Simulation summary

crystal; symmetry; case; theory; result
InGaTe₂; -; ultrathin sheet; PBE+D3; mean in-plane Young's modulus of the sheet 46.93 N/m
Pt₃NiGe₂Si₂; Pm; -1.5% biaxial strain in the (001) plane; PBE; theoretical band gap 0.00 eV